First-principles data

r2SCAN+rVV10 predicts that hexagonal GeSb2Te4 has a calculated Eg^dir of 0.37 eV.
PBE predicts that HfNdN2 (R-3m) has a calculated density of 10.38 g/cm^3, a ΔE vs. competing phases of -63 meV per atom and a density of states at the Fermi level of 0.25 per eV per atom.
r2SCAN+rVV10 gives HgMgBaP2 (P3m1) a ΔEf of -0.83 eV/atom.
When UO3 (phase not stated) is measured, the band gap is 2.3 eV. HSE06 predicts that UO3 (Cmcm) has a calculated energy band gap of 3.89 eV.